Within rev-vdW-DF2, the cleavage of adsorbed AlI3 to adsorbed AlI2 plus adsorbed I on Al/Ni-terminated NiAl(110) precovered to 2.4 dmap per nm² (1.64 nm² cell, dmap: 1-dimethylamino-2-propoxide) (remark: the layer has a lower arrangement that the search missed; the saddle has no imaginary mode on a rigid slab) is found to have an Al-I bond length in the transition state (breaking bond) of 3.40 Å, a net atomic Bader charges summed over the adsorbate in the transition state of -0.35 e and a ΔZPE‡ (forward) of -0.01 eV.